Mo-terminated A15 Mo3Si(001) / 7 O atoms per nm² / Mo2Si-terminated A15 Mo3Si(001) junction, from bottom to top, no twist between close-packed directions | LAK + Landauer transport (remark: the same calculation in r2SCAN missed its lab check on sharp joins of pure metals; an idealized interface; may not be converged) | RA: 1.52 fΩ m² | R̄: 55.4 % | Landauer G/A: 0.3649 ×10¹⁵ S/m²
gaseous GeF3, name: trifluorogermyl radical | ωB97X-D3(BJ) | Ge–F distance (center to ligand): 1.725 Å | smallest fluorine–germanium–fluorine angle: 106 ° | largest ∠F–Ge–F: 107 °
4H-SiC (P63mc), P on C's site next to interstitial H, in its lowest form at each charge | HSE (remark: the pair may not be bound; it may have changed its form; not checked against measurements) | (+2/0) charge transition level above the VBM at +1.5% hydrostatic volume change: 1.142 eV
low-cristobalite SiO2(101) with 4.9 single silanol groups per square nanometre, reaction O-H* + Mo(NtBu)2(NMe2)2 → O-Mo(NtBu)2(NMe2)* + HNMe2 (first ligand exchange), lateral cell area of 1.63 nm² | r2SCAN+rVV10 (remark: this method missed its lab check on barriers; no saddle was found; the barrier from the intact adsorbed state is unknown) | energy barrier measured from the start of the path: 0.00 eV | overall energy barrier including desorption (largest rise from any state to a later one): 0.57 eV
wurtzite AlN (No. 186), Si_N center, charge +1, spin 1, about Cs symmetry, nucleus: Al with 4 N at 1.86 to 1.93 Å, 4.7 Å from the atom with the most spin, mean of 2 alike | HSE (remark: the isotropic part lacks core polarization) | ²⁷Al principal hyperfine constant Aii (smallest in magnitude): 4.46 MHz | principal ²⁷Al hyperfine coupling of second-largest magnitude: 4.67 MHz | largest-magnitude principal value of the ²⁷Al hyperfine tensor: 7.48 MHz
hydroxylated m-HfO2(001) at a bridging OH coverage of 7.6 nm⁻², N atom (in C6H18HfN3; bonded to 2 C and Hf, and to Hf of the surface) of the adsorbed product of the step O-H* + Hf(NMe2)4 → O-Hf(NMe2)3* + HNMe2, at a coverage of 0.95/nm² | HSE06 ΔSCF on r2SCAN+rVV10 geometries (remark: not checked against measurements; the product may have lower forms) | N 1s binding energy shift relative to N bonded to 2 C and one Hf in gas-phase TDMAH: 0.06 eV
amorphous Si3N4 with 4.3 NH2 and 4.3 NH per nm², reaction N-H* + MoO2Cl2 → N-MoO2Cl* + HCl at a full inhibitor layer of CF3C2H4SH (bound by CF3C2H4SH + NH2* → C3H4SF3* + NH3; 3.4 per nm²), less one molecule per cell,, 1.16 nm² cell | r2SCAN+rVV10 (remark: one patch of a glass that a learned potential made; the reference layer relaxed to a lower form; the slab has a lower form) | shorter of the two reacting Mo-N distances at the TS: 2.15 Å | longer reacting Mo-N distance at the transition state: 2.17 Å | length of the reacting N–H bond in the transition-state structure: 1.36 Å | length of the reacting Mo–Cl bond in the transition-state structure: 3.90 Å | length of the reacting H–Cl bond in the transition-state structure: 1.53 Å
bare W(110) surface, O atom (in OH; bonded to H, and to 2 W of the surface) of reacted MeSO3H (split into CH3O2S (on W) and OH (on W)), at a coverage of 0.88/nm² | r2SCAN ΔSCF on r2SCAN+rVV10 geometries (remark: not checked against measurements; other products may be lower) | core-level O 1s binding-energy shift (relative to O bonded to H and S in gaseous MeSO3H, after adding the adsorbate-free surface's work function): -3.87 eV | initial-state part of the O 1s shift (relative to O bonded to H and S in gaseous MeSO3H, after adding the adsorbate-free surface's work function): -0.14 eV | final-state (screening) part of the O 1s shift (relative to O bonded to H and S in gaseous MeSO3H, after adding the adsorbate-free surface's work function): -3.73 eV